GeHfO8TiZr (No. 82) by DFT-PBE (remark: doubtful: it includes the strain energy of another functional's geometry) → HfZr2TiO8–HfGe2TiO8 mixing energy (I-4 endmembers as reference) 35.50 meV per atom